{"compound": "amorphous In-Ga-Zn-O (In:Ga:Zn = 1:1:4)", "system": "Zn atom (bonded to 4 O; to 5 O without the defect; 3.33 Å from the defect) at an O vacancy (charge +2; the missing O was bonded to 4 Zn; nearest metals Zn at 2.0 Å, Zn at 2.1 Å, Zn at 2.2 Å, Zn at 2.8 Å and Zn at 3.3 Å)", "method": "r²SCAN", "remark": "such values missed their lab check; a learned potential made the glass", "⁶⁷Zn NQCC (C_Q) [MHz]": 45.2, "EFG tensor asymmetry": 0.09}
{"compound": "low-density non-crystalline InGaZnO4 (mass density 5.53 g/cm³)", "system": "Zn atom (bonded to 5 O at 1.93 to 2.45 Å), pristine structure from quench run 5", "method": "HSE06 on r2SCAN geometries", "remark": "such values missed their lab check; a learned potential made the glass", "⁶⁷Zn NQCC (C_Q) [MHz]": -33.4}
{"compound": "amorphous In-Ga-Zn-O (In:Ga:Zn = 2:3:1)", "system": "Zn atom (bonded to 4 O at 1.86 to 2.08 Å), pristine structure from quench run 2", "method": "r²SCAN", "remark": "such values missed their lab check; a learned potential made the glass", "⁶⁷Zn NQCC (C_Q) [MHz]": -28.8, "EFG tensor asymmetry": 0.66}
{"compound": "amorphous In-Ga-Zn-O (In:Ga:Zn = 1:3:6)", "system": "Zn atom (bonded to 4 O; 3.72 Å from the defect) at an O vacancy holding one H (charge -1; as H on metal; the missing O was bonded to 1 Ga and 3 Zn; nearest metals Ga at 1.7 Å, Zn at 2.0 Å, Zn at 2.7 Å, Zn at 3.1 Å and Zn at 3.2 Å)", "method": "LAK on r2SCAN geometries", "remark": "such values missed their lab check; a learned potential made the glass; it may ionize in a larger cell; metals trap two of the electrons, and in HSE06 such forms are almost never as stable as charge +1; the sign means little, as η is near 1", "⁶⁷Zn NQCC (C_Q) [MHz]": 32.9}
{"compound": "amorphous In-Ga-Zn-O (In:Ga:Zn = 1:1:2)", "system": "Zn atom (bonded to 4 O; 2.10 Å from the defect) at an O vacancy (charge +2; the missing O was bonded to 1 Ga and 2 Zn; nearest metals Zn at 1.9 Å, Zn at 2.1 Å, Ga at 2.6 Å, Ga at 3.1 Å and Zn at 3.2 Å)", "method": "r²SCAN", "remark": "such values missed their lab check; a learned potential made the glass", "⁶⁷Zn NQCC (C_Q) [MHz]": -21.4, "EFG tensor asymmetry": 0.42}
{"compound": "Ga-Zn-O in the amorphous phase (Ga:Zn at. ratio 1:2)", "system": "Zn atom (bonded to 5 O at 1.95 to 2.38 Å), pristine structure from quench run 2", "method": "r²SCAN", "remark": "such values missed their lab check; a learned potential made the glass", "⁶⁷Zn NQCC (C_Q) [MHz]": 22.9, "EFG tensor asymmetry": 0.31}
{"compound": "Ga-Zn-O in the amorphous phase (Ga:Zn at. ratio 1:5)", "system": "Zn atom (bonded to 4 O; 3.64 Å from the defect) at interstitial H (charge -1; as H on metal; nearest metals Zn at 1.6 Å, Zn at 1.7 Å, Zn at 3.2 Å, Zn at 3.2 Å and Zn at 3.2 Å)", "method": "HSE06 on r2SCAN geometries", "remark": "such values missed their lab check; a learned potential made the glass; usually not the lowest form at this charge", "⁶⁷Zn NQCC (C_Q) [MHz]": -21.0}
{"compound": "amorphous In-Zn oxide (In:Zn = 1:5)", "system": "Zn atom (bonded to 3 O; to 4 O without the defect; 3.21 Å from the defect) at interstitial H (charge -1; as a hydroxyl; nearest metals Zn at 2.4 Å, Zn at 2.5 Å, Zn at 2.5 Å, Zn at 2.6 Å and Zn at 2.7 Å)", "method": "r²SCAN", "remark": "such values missed their lab check; a learned potential made the glass; metals trap two of the electrons, and in HSE06 such forms are almost never as stable as charge +1; includes a lasting rearrangement of the glass", "⁶⁷Zn NQCC (C_Q) [MHz]": 8.6, "EFG tensor asymmetry": 0.54}